[DFT (r2SCAN)] HfSiO4 (space group I41/amd), Sb on Hf's site, net spin 1 μB at charge 0 and 0 μB at charge -1 (remark: one charge is never the lowest (negative U); such values missed their lab check): photoluminescence linewidth at 0 K for recombination of a conduction-band electron with the defect in charge state 0 = 0.64 eV, free-to-bound emission linewidth at 0 K (hole capture in charge state -1) = 0.57 eV